Simulation summary

r2SCAN+rVV10 predicts that a neutral Se vacancy in Cs2Hg3Se4 (Ibam) (Se-rich) has a defect formation energy of 1.42 eV.

r2SCAN predicts that a neutral S vacancy (V(S)) in Cu2GeS4Sr (P3_221, no. 154) (S-rich limit) has a defect formation energy of 2.14 eV.

LDA gives a neutral Pd vacancy in PdGa (P213) (Pd-rich) a defect formation energy of 1.82 eV.

r2SCAN+U predicts that a neutral O vacancy (V(O)) in lithium iron(III) oxide (P4_12_12, no. 92) (O-rich limit) has a defect formation energy of 4.22 eV.

r2SCAN predicts that a neutral O vacancy (V(O)) in O12TaY6 (R-3, no. 148) (O-rich limit) has a defect formation energy of -0.01 eV.

r2SCAN gives a neutral O vacancy (Vac(O)) in O5SiV2 (P-1, no. 2) (O-rich limit) a defect formation energy of 5.42 eV.

r2SCAN gives a neutral Hf vacancy (V(Hf)) in HfNi2Rh (P4/mmm, no. 123) (Hf-rich limit) a defect formation energy of 5.04 eV.

r2SCAN predicts that a neutral N vacancy (V(N)) in GaLa2N (Cmcm, no. 63) (N-rich limit) has a defect formation energy of 3.14 eV.

r2SCAN predicts that a neutral Sc vacancy in ScZnAl2 (P4/mmm) (Sc-rich) has a defect formation energy of 2.83 eV.

r2SCAN predicts that a neutral O vacancy (V(O)) in O4RuTa (C2/m, no. 12) (O-rich limit) has a defect formation energy of 4.27 eV.

r2SCAN+rVV10 predicts that a neutral Se vacancy (V(Se)) in Al2SeTe2 (Cc, no. 9) (Se-rich limit) has a defect formation energy of 2.49 eV.

r2SCAN predicts that a neutral U vacancy (V(U)) in Ni3Sn-type Pt3U (U-rich limit) has a defect formation energy of 4.88 eV.

r2SCAN+rVV10 gives a neutral Se vacancy in CdGaSbSe (Pca21) (Se-rich) a defect formation energy of 3.04 eV.

r2SCAN+rVV10 gives a neutral Cu vacancy in CuMgInTe3 (Cm) (Cu-rich) a defect formation energy of 0.34 eV.

r2SCAN predicts that a neutral O vacancy in CdUO4 (Cmmm) (O-rich) has a defect formation energy of 3.74 eV.

r2SCAN gives a neutral O vacancy in MgIn2O4 (P4122) (O-rich) a defect formation energy of 4.14 eV.

r2SCAN predicts that a neutral Mo vacancy in Al2MoO6 (P42/mnm) (Mo-rich) has a defect formation energy of 15.23 eV.

r2SCAN+U predicts that a neutral O vacancy (V(O)) in CaMnO4Sn (Pnma, no. 62) (O-rich limit) has a defect formation energy of 3.63 eV.

r2SCAN gives a neutral Zn vacancy in ZnBeO2 (I-42d) (Zn-rich) a defect formation energy of 6.04 eV.

r2SCAN gives a neutral O vacancy in YVO4 (I41/amd) (O-rich) a defect formation energy of 5.69 eV.

r2SCAN+U predicts that a neutral O vacancy (V(O)) in Cr2FeLi3O6 (C2/m, no. 12) (O-rich limit) has a defect formation energy of 4.58 eV.

r2SCAN gives a neutral O vacancy (V(O)) in LiO2Ta (P6_3/mmc, no. 194) (O-rich limit) a defect formation energy of 6.00 eV.

r2SCAN+rVV10 gives a neutral Te vacancy (V(Te)) in Cu2MgSSiTe3 (Cm, no. 8) (Te-rich limit) a defect formation energy of 2.33 eV.

r2SCAN gives a neutral Ge vacancy (V(Ge)) in Ge2MnSe4 (Cc, no. 9) (Ge-rich limit) a defect formation energy of 1.63 eV.

r2SCAN gives a neutral Hf vacancy (V(Hf)) in hafnia (Pbcn, no. 60) (Hf-rich limit) a defect formation energy of 17.05 eV.

r2SCAN gives a neutral Zn vacancy (V(Zn)) in AgInTe3Zn (Cm, no. 8) (Zn-rich limit) a defect formation energy of 1.44 eV.

r2SCAN+rVV10 gives a neutral Cd vacancy (V(Cd)) in Cd2S3Zn (Cmc2_1, no. 36) (Cd-rich limit) a defect formation energy of 4.38 eV.

r2SCAN predicts that a neutral C vacancy (Vac(C)) in C2Cr2V (Cmcm, no. 63) (C-rich limit) has a defect formation energy of 1.01 eV.

r2SCAN+U gives a neutral O vacancy (V(O)) in Li4Ni3O16Sn5 (P1, no. 1) (O-rich limit) a defect formation energy of 1.23 eV.

HSE06 predicts that a neutral O vacancy (V(O)) in Ag3O4Sb (P4_122, no. 91) (O-rich limit) has a defect formation energy of 1.90 eV.

r2SCAN+U predicts that a neutral O vacancy (V(O)) in Li4MnO12W3 (P1, no. 1) (O-rich limit) has a defect formation energy of 2.93 eV.

r2SCAN predicts that a neutral O vacancy (V(O)) in Na3O6Sr2Ta (C2/m, no. 12) (O-rich limit) has a defect formation energy of 6.52 eV.